{"formula": "InGaAsSb", "sg": "Pmm2", "xc": "HSE", "calculated HOMO-LUMO gap [eV]": 0.183}